Calculated properties

Within AM05, P3 Y2 Zr1 [P-3m1, no. 164] is found to have a density of states within about 0.2 eV of the Fermi level of 0.287 states/eV per atom.